Calculated properties

The (11-20) surface of MgCdZn2S4 [P3m1] (7.9 Å film) was studied in PET-MAD-S 1.6 (machine-learned potential), where its surface formation energy equals 0.47 J m⁻². Within DFT-PBEsol, a (010) slab of Ga3AlN3P [Cm] (6.7 Å slab) is found to have an IP of 5.40 eV. A (0001) slab of Cu3Sn [P6_3/mmc] (8.4 Å slab) was studied in DFT-PBEsol, where its D(E) averaged from about 0.2 eV below to about 0.2 eV above EF equals 0.290 states/eV per atom. Within DFT-PBEsol, a (001) film of TiMo (about 10 Å thick ({211} on the underlying cubic axes)) is found to have an electron work function of 3.52 eV. Within PET-MAD-S 1.6 (machine-learned potential), Y3LuN4 [Pm-3m] is found to have a volume per atom of 14.4 Å3/atom. ordered Hf0.5Zr0.5Al3 [Cmcm] was studied in DFT-r2SCAN, where its formation energy referenced to the I4/mmm phases of ZrAl3 and HfAl3 equals 0.393 meV/atom. The (110) surface of zinc-blende SiGe [F-43m] (5.9 Å film, hydrogen-capped) was studied in HSE06@PBE, where its IP equals 5.07 eV. ordered Mg0.25Cd0.25Zn0.5O [Amm2] was studied in DFT-PBE, where its volume per atom equals 13.9 Å3/atom. Within PBE+D3(BJ), a neutral In vacancy (site 2 of 3) in In3GaSe4 [P3m1] (32-atom cell) (remark: doubtful) is found to have a total spin magnetic moment of the cell of 0.333 μB and a highest spin magnetic moment among all atomic sites of 0.057 μB. Within DFT-PBEsol, ZnAl2 [P-3m1] is found to have an a-axis lattice constant of 2.833 Å and a cell parameter along the c axis of 13.44 Å. Within HSEsol, ordered ZnSe0.5Te0.5 [R3m] (+0.5% in-plane biaxial strain, (0001)-oriented (pseudocubic {111})) is found to have a calculated largest eigenvalue gap in the neighborhood of the Fermi level of 1.549 eV and a calculated HOMO-LUMO gap of 1.549 eV. Experiment gives unstrained ZnSe0.5Te0.5 (alloy, F-43m) a band gap of 2.3 eV. A (11-20) slab of ilmenite-type ZnGeO3 [R-3] (7.6 Å slab) was studied in DFT (LDA), where its IP equals 7.50 eV.